a collision-limit estimate on ωB97M(2)//PBE0-D3(BJ) with Lindemann falloff run on gas-phase reaction AlH(CH3)I → AlH(CH3) + I (remark: not checked against measurements) finished: log10 of an upper bound on the rate constant in s⁻¹ at 300 °C, in 100 Pa of N2 = -17.0